formula & space group & case & method & remark & M$_{tot}$ per cell [μ_B] & maximum local spin moment [μ_B] \\
\hline
SnTiS$_{3}$Se & P3m1 & neutral titanium vacancy (V$_\text{Ti}$), simulation box of 24 atoms & DFT-HSE06 & - & 2.006 & 0.352 \\
InTlN$_{2}$ & P3m1 & neutral interstitial nitrogen (N$_\text{i}$), simulation box of 32 atoms & PBE+D3(BJ) & doubtful: the moment doesn't fit the electron count, so bands are partly filled on this k-mesh & 1.718 & 0.499 \\